DFT results

With HSE06, we obtain for monoclinic tantalum(V) bromide in C2/m a calculated E_gap of 3.0 eV.